Computed values

Task: estimate the r2SCAN meta-GGA result for a neutral Zr-on-Mo antisite (site 1 of 3) in Zr2TiMo3N6 [P312] (36-atom cell, from the pure elements).
Answer: E_f -2.19 eV

Q: What does DFT (PBEsol) give for a neutral V vacancy in VIrO5 [C2/c] (28-atom cell)?
A: The D(E) averaged from about 0.4 eV below to about 0.4 eV above E_F is 0.443 states/eV per atom, the DOS spin polarization near E_F is 17.12 %, the total magnetization of the cell is 2.908 μB and the maximum local spin moment is 0.629 μB.

Task: estimate the DFT (PBEsol) result for monoclinic Bi3As5Te6 [Pm].
Answer: ΔE_f -0.03 eV/atom

Q: What does r2SCAN meta-GGA give for the (11-20) surface of V2RhC [P63/mmc] (4.2 Å film)?
A: The D(E) averaged from about 0.2 eV below to about 0.2 eV above E_F is 0.804 states/eV per atom.

Task: estimate the PET-OMat-S (machine-learned potential) result for Y4SeS2 [R-3m].
Answer: atomic volume 24.1 Å³/atom

Q: What does r2SCAN+D3(BJ) give for Va_S× (site 4 of 4) in monoclinic Sn4S4Se3Te [Pm] (24-atom cell)?
A: The average nearest-neighbor outward relaxation at the defect site is 0.041 angstrom and the maximum host-atom displacement is 0.625 angstrom.

Task: estimate the DFT (PBEsol) result for Cd_In (site 2 of 3) in tetragonal In4CuAg3Te8 [P-4] (1 in 8).
Answer: substitution energy 0.23 eV

Task: estimate the HSE06 hybrid DFT result for the (001) orthorhombic NiTi3 surface [Cmcm] (4.1 Å film).
Answer: calculated band gap 0.00 eV

Task: estimate the PET-OMat-S (machine-learned potential) result for orthorhombic Ru3V3Nb2 [Cmmm].
Answer: ΔE_f -0.22 eV/atom

Q: What does HSE06 hybrid DFT give for rhombohedral Ga4BAs3Sb2 [R3m]?
A: The calculated band gap is 0.42 eV.

Q: What does vdW-DF2 give for the (11-20) trigonal Cu5NiRu2 surface [P3m1] (6.4 Å film) (remark: doubtful: it includes the strain energy of another functional's geometry)?
A: The γ_surf is 1.54 J/m^2.

Task: estimate the DFT (PBEsol) result for Na3LiPtO4 [Cm] (remark: doubtful: a missing or small moment may come from starting with too little spin, or none).
Answer: D(E) averaged from about 0.4 eV below to about 0.4 eV above E_F 0.745 states/eV per atom

Task: estimate the r2SCAN+SOC result for tetragonal CoMoTi2 [P4/mmm].
Answer: net spin moment 0.12 μB/atom

Q: What does PET-OMAD-S (machine-learned potential) give for hexagonal Ta2BP [P63/mmc]?
A: The G_H is 138.9 GPa, the Young's modulus (Voigt–Reuss–Hill average) is 343.1 GPa, the elastic stiffness c11 is 341.1 GPa, the elastic stiffness c12 is 122.3 GPa, the elastic stiffness c13 is 156.5 GPa and the elastic stiffness c33 is 405.7 GPa.

Q: What does r2SCAN meta-GGA give for cubic Co7Fe [Fm-3m]?
A: The length of lattice vector a is 7.048 angstrom.

Q: What does HISS give for the (110) orthorhombic Ni3Fr2S4 surface [Fmmm] (5.1 Å film)?
A: The net spin moment is 0.22 μB/atom.